Simulation summary

formula & space group & system & functional & remark & theoretical band gap [eV] & experimental value \\
\hline
AlB4N5 & I-4m2 & at 10 GPa & r2SCAN meta-GGA & - & 3.89 & - \\
Zn4SSe3 & P3m1 & -1% biaxial strain in the (0001) plane & HSE06 hybrid DFT & - & 2.45 & - \\
Al2Ga3PAs4 & R3m & - & HSE06 hybrid DFT & - & 1.90 & - \\
AlN & - & - & B1WC & - & 5.51 & band gap 6.2 eV (wurtzite, 300 K, direct) \\
ZnCuTiMg & F-43m & (110)-plane biaxial strain: +1% & HSE06 hybrid DFT & - & 0.00 & - \\
BiLiRb2 & Cmcm & (001)-plane biaxial strain: +2%, cell clamped out of plane & DSH & - & 1.09 & - \\
MgSiO3 & R32 & at 2 GPa & SCAN & - & 6.19 & MgSiO3 (enstatite, Pbca) at ambient pressure: band gap 8.8 eV (300 K, normal-incidence specular reflectance) \\
MnCuAs & P4/nmm & (001)-plane biaxial strain: -3%, cell clamped out of plane & HSE12 & not the ground state; doubtful: it relaxed to a cell whose proportions differ from the given one's by over 8% & 0.00 & - \\
Ru6NbTa & P4/mmm & - & AM05 & - & 0.00 & - \\
ZnRhIn2 & P4/mmm & - & r2SCAN meta-GGA & - & 0.00 & - \\
MoTiNb2 & Fm-3m & - & MS0 & - & 0.00 & - \\
BiNaK2 & P63/mmc & (0001)-plane biaxial strain: -2% & r²SCAN+D3(BJ)-ATM & - & 0.44 & - \\
In3Pd3Pt3Sc2Zr & Imm2 & (100)-plane biaxial strain: +1% & DFT (PBEsol) & - & 0.00 & - \\
ZnPdLaSi2 & I-4m2 & with the lattice vectors of LaPdZnGe2 & optB88-vdW & - & 0.00 & - \\
C & Fd-3m & -1.5% uniaxial deformation along [110], cell otherwise fixed & HSE06 hybrid DFT & - & 5.28 & unstrained C (diamond, Fd-3m): band gap 5.5 eV (300 K) \\
Sc3LuS4F4 & I4mm & (110)-plane biaxial strain: +2.25%, cell clamped out of plane & r²SCAN+SOC & - & 1.18 & - \\